Calculated properties

r²SCAN predicts that As-doped Si(001) with +1.2% applied strain in Sb ambient (Δμ_Sb = −0.48 eV) has a γ_surf of 0.787 J/m^2, a critical Δμ for surface clearing of -1.10 eV, a phase-boundary distance of 0.61 eV and a ΔE_seg of -1.11 eV.